Calculated properties

Task: estimate the r2SCAN result for a Si vacancy with added 3 H near the interface of nitrided SiO2 on 4H-SiC(11-20) (2.2 Å into the 4H-SiC from interface 1) (remark: one site in one model; this method missed its lab check).
Answer: C-H bond distance, charge state 0 1.086 Å, harmonic C–H stretching wavenumber in charge state 0 3130 cm-1, anharmonic C-H stretch wavenumber, charge state 0 3009 cm-1, harmonic C-D stretch wavenumber at charge state 0 2298 cm-1 and anharmonic C–D stretching-mode wavenumber (q = 0) 2233 cm-1